| Crystal | Symmetry | Case | Method | Remark | Result |
|---|---|---|---|---|---|
| intermetallic Ti2AuAl | I4/mmm | in the unit cell of Hf2AuAl | WC | - | density of states within about 0.2 eV of the Fermi energy 1.034 states/eV per atom; ⟨v_F⟩ 2.904 10⁵ m/s; spin polarization near the Fermi level -3.02 %; highest spin moment of any atom 0.568 μB |
| Ni2SSe2 | R-3m | under an applied pressure of 6 GPa | LDA | - | density of states within about 0.2 eV of the Fermi energy 0.613 states/eV per atom |
| copper silver iridium bromide (CuAgIrBr6) | R3 | - | rVV10 | - | density of states within about 0.2 eV of the Fermi energy 0.882 states/eV per atom |
| sodium scandium titanium oxide (Na2ScTiO4) | P2/m | - | optB88-vdW | - | density of states within about 0.2 eV of the Fermi energy 0.378 states/eV per atom; spin polarization near the Fermi level 84.09 %; highest spin moment of any atom 0.740 μB |
| tantalum titanium molybdenum silicide (Ta2TiMoSi4) | Pmm2 | +1% strain applied along the [010] axis | r²SCAN | - | density of states within about 0.2 eV of the Fermi energy 0.399 states/eV per atom; strain energy 1.055 meV/atom; uniaxial stress (+ tensile, − compressive) 1.958 GPa |
| Hf2CSe | P63/mmc | +0.8% (0001) biaxial strain | WC | - | density of states within about 0.2 eV of the Fermi energy 0.178 states/eV per atom |
| LuCdSn2 | P4/nmm | - | r2SCAN+rVV10+SOC | - | density of states within about 0.2 eV of the Fermi energy 0.410 states/eV per atom |
| intermetallic NiRh3Co4 | P4mm | -1.5% strain applied along the [110] axis | r²SCAN | - | density of states within about 0.2 eV of the Fermi energy 1.049 states/eV per atom; spin polarization near the Fermi level -32.41 %; highest spin moment of any atom 1.996 μB |
| MnAl6Si2 | P-62m | - | WC | - | density of states within about 0.2 eV of the Fermi energy 0.334 states/eV per atom |
| intermetallic NiZn2Al | P63/mmc | - | vdW-DF-cx | - | density of states within about 0.2 eV of the Fermi energy 0.249 states/eV per atom |
| Pd8TeS | P-4 | [110], [001] shear strain component = +4.5% | optB88-vdW | - | density of states within about 0.2 eV of the Fermi energy 0.489 states/eV per atom |
| Y2Zr2Se3S3 | Pm | - | rev-vdW-DF2 | doubtful | density of states within about 0.2 eV of the Fermi energy 0.278 states/eV per atom |
| TiAu4 | C2/m | - | HSE06 | - | density of states within about 0.2 eV of the Fermi energy 0.347 states/eV per atom; E − E(I4/m) 54.05 meV/atom |
| intermetallic TaIr3Al2 | P4/mmm | under an applied pressure of 5 GPa | HSE12s+SOC | - | density of states within about 0.2 eV of the Fermi energy 0.232 states/eV per atom |
| PdCoNi2B4 | Pm | - | WC | - | density of states within about 0.2 eV of the Fermi energy 0.519 states/eV per atom |
| V3Ni4 | I4/mmm | on the lattice of Ta3Ni4 | r²SCAN | - | density of states within about 0.2 eV of the Fermi energy 0.891 states/eV per atom |
| Ta2MoOs | Fm-3m | +4.5% biaxial strain in the (111) plane | PBEsol | - | density of states within about 0.2 eV of the Fermi energy 0.255 states/eV per atom; ⟨v_F⟩ 4.570 10⁵ m/s; strain energy 86.45 meV/atom; half-trace of the in-plane stress tensor (compression negative) 18.63 GPa |
| niobium titanium telluride (NbTi2Te6) | C2/m | - | r2SCAN+rVV10 | - | density of states within about 0.2 eV of the Fermi energy 0.582 states/eV per atom |
| Ba2MgAgAl4 | C2/m | +1.6% uniaxial strain along [010], other dimensions held | HSE06 | - | density of states within about 0.2 eV of the Fermi energy 0.493 states/eV per atom; strain energy 1.822 meV/atom; uniaxial stress (+ tensile, − compressive) 1.257 GPa |
| Ge3Te4 | R-3m | - | rev-vdW-DF2 | - | density of states within about 0.2 eV of the Fermi energy 0.546 states/eV per atom |
| intermetallic YHg2Al2 | I4/mmm | in the unit cell of YAu2Al2 | PBEsol | - | density of states within about 0.2 eV of the Fermi energy 0.252 states/eV per atom |
| Cu3AsSe4 | P-43m | - | PBEsol | - | density of states within about 0.2 eV of the Fermi energy 0.416 states/eV per atom |
| GdNi2P2 | I4/mmm | -1.6% uniaxial strain along [100] | r²SCAN | - | density of states within about 0.2 eV of the Fermi energy 0.298 states/eV per atom; spin polarization near the Fermi level 1.33 %; highest spin moment of any atom 6.780 μB |
| magnesium hafnium nitride (MgHf3N) | Pm-3m | - | LDA | - | density of states within about 0.2 eV of the Fermi energy 0.565 states/eV per atom; Voigt–Reuss–Hill shear modulus 80.13 GPa; Young's modulus E in the Hill approximation 206.0 GPa; elastic stiffness coefficient c11 279.2 GPa; elastic stiffness coefficient c12 100.7 GPa; elastic stiffness coefficient c44 74.55 GPa |
| intermetallic Cr2W5 | C2/m | +2.4% (010) biaxial strain | r²SCAN | - | density of states within about 0.2 eV of the Fermi energy 0.489 states/eV per atom; strain energy 29.44 meV/atom; half-trace of the in-plane stress tensor (compression negative) 12.95 GPa |
| intermetallic PtNi4 | I4/m | +1.6% (001) biaxial strain | LDA | - | density of states within about 0.2 eV of the Fermi energy 1.600 states/eV per atom; spin polarization near the Fermi level -71.68 %; highest spin moment of any atom 0.622 μB |
| RuTi2O6 | P312 | +1.5% biaxial strain in the (0001) plane, other dimensions held | PBEsol | - | density of states within about 0.2 eV of the Fermi energy 0.399 states/eV per atom; spin polarization near the Fermi level -58.84 %; highest spin moment of any atom 1.213 μB; strain energy 7.090 meV/atom; half-trace of the in-plane stress tensor (compression negative) 7.784 GPa |
| intermetallic CoPd4Zn | P4/mmm | under an applied pressure of 12 GPa | PBEsol | - | density of states within about 0.2 eV of the Fermi energy 0.726 states/eV per atom; spin polarization near the Fermi level -51.21 %; highest spin moment of any atom 1.979 μB; magnetocrystalline anisotropy per atom (positive favours an easy axis over an easy plane) -0.060 meV/atom; magnetocrystalline anisotropy energy density (positive for an easy axis) -0.741 MJ/m³; atomic orbital magnetic moment (most magnetic element) 0.094 μB |
| intermetallic ScTa2Ga4 | I4/mmm | under biaxial strain of +1.5% in the (001) plane, other dimensions fixed | HSE06 | - | density of states within about 0.2 eV of the Fermi energy 0.297 states/eV per atom; strain energy 7.727 meV/atom; half-trace of the in-plane stress tensor (compression negative) 4.618 GPa |
| niobium carbide (Nb2C) | P-3m1 | - | r2SCAN+rVV10 | - | density of states within about 0.2 eV of the Fermi energy 0.334 states/eV per atom; ⟨v_F⟩ 3.307 10⁵ m/s |
| CaCd | Pnma | - | HSE06 | - | density of states within about 0.2 eV of the Fermi energy 0.619 states/eV per atom |
| intermetallic PtCu3 | Pmm2 | - | PBEsol | - | density of states within about 0.2 eV of the Fermi energy 0.364 states/eV per atom |